Formula, Symmetry, Theory, Remark, Incompressibility [GPa]
Te4Sb3AsI4, Cm, SevenNet-l3i5+D3(BJ) (machine-learned potential), -, 20
LuAl, Pm-3m, HSE, -, 67
LaPdGe2Si, I4mm, MACE-MPA-0 (machine-learned potential), -, 91
LiMgPtSn, F-43m, GGA-PBEsol, -, 98
Nb4Co, Fmmm, PET-OMat-S (machine-learned potential), -, 179
CdNiOS, P4/nmm, r²SCAN, -, 78
ordered Rb0.5Li2.5Bi, P3m1, GGA-PBEsol, -, 17
Li2SnGeAs2, P1, MACE-MPA-0 (machine-learned potential), -, 28
RbVOBr2Cl2, C2, r²SCAN, -, 8
ordered Cd0.2Hg0.8S, Imm2, GGA-PBEsol, -, 61
Ga5PAs4, I-4m2, PET-MAD-S 1.6 (machine-learned potential), -, 65
CaPbC4N4S4, C2, SevenNet-l3i5 (machine-learned potential), -, 24
CaRhNiPb2, I-4m2, HSE, -, 67
MoMgZn2, P4/mmm, GGA-PBEsol, -, 108
BaSr3CaTe5, Cm, r²SCAN, -, 35
K5AuI4, I4/mmm, GGA-PBEsol, -, 12
ordered AlAs0.5Sb0.5, R3m, r²SCAN, -, 64
Ta8ZrNb3, C2/m, PET-OMAD-S (machine-learned potential), -, 157
Ni2AgSb, Fm-3m, MACE-MPA-0 (machine-learned potential), -, 119
ordered Ba0.25Ca0.75Te, Cmmm, GGA-PBEsol, -, 38
VPd2Zn, P4/mmm, PET-OMAD-S (machine-learned potential), -, 179
ordered Mo0.5W1.5Ta, P2/m, EAM (force field), -, 259
Sr2CuPdCl8, Fmmm, HSEsol, not the ground state, 41
SrNiSi2, R-3m, HSE, -, 85